Calculated properties

According to r²SCAN+rVV10, the (11-20) surface of NbFe2 (P6222) has an E_surf of 2.57 J m⁻². At the DFT (PBEsol) level, the (001) surface of MoCo (P21/m) shows an E_surf of 2.77 J m⁻². At the r2SCAN meta-GGA level, a (100)-oriented tetragonal Ni₃CoO₄ surface (I4/mmm, No. 139) shows an E_surf of 1.08 J m⁻². At the r2SCAN meta-GGA level, the (113) surface of Ni2Pd13 (P-1) shows an E_surf of 1.54 J m⁻². At the r²SCAN+rVV10 level, a (100)-oriented orthorhombic Cr₂Te₂S surface (Pbcn, No. 60) shows an E_surf of 0.66 J m⁻². According to r2SCAN meta-GGA, a (111)-oriented cadmium chromium sulfide thiospinel surface has an E_surf of 1.03 J m⁻². At the r2SCAN meta-GGA level, the (310) facet of cubic caesium oxide (Cs₂O) (Fm3̄m, No. 225) (remark: perhaps lowered by a distortion) shows an E_surf of 0.15 J m⁻². According to r2SCAN meta-GGA, a (101̄)-oriented monoclinic Hf₃Pd₄P₄ surface (Pm, No. 6) has an E_surf of 1.36 J m⁻². According to r2SCAN meta-GGA, a (112̄6)-oriented rhombohedral RbLi(NO₃)₂ surface (R3̄, No. 148) has an E_surf of 0.19 J m⁻². At the r²SCAN+rVV10 level, a (0001)-oriented rhombohedral BaCdInBi₂ surface (R3̄m, No. 166) shows an E_surf of 0.51 J m⁻². At the r2SCAN meta-GGA level, a (213̄1)-oriented hexagonal LuRu₃B₂ surface (P6/mmm, No. 191) shows an E_surf of 2.39 J m⁻². According to r2SCAN meta-GGA, a (011̄5)-oriented rhombohedral Ta₃B surface (R3̄c, No. 167) has an E_surf of 2.82 J m⁻². According to r2SCAN meta-GGA, a (010)-oriented monoclinic LiGaSiSe₄ surface (Pc, No. 7) has an E_surf of 0.40 J m⁻². At the r2SCAN meta-GGA level, a (001)-oriented scheelite-type zirconium germanate surface shows an E_surf of 1.14 J m⁻². At the r2SCAN meta-GGA level, the (100) surface of Si4C2ON2 (Pnma) shows an E_surf of 1.82 J m⁻². According to DFT (PBEsol), a (001)-oriented orthorhombic NbCrSn₄ surface (F222, No. 22) has an E_surf of 1.09 J m⁻².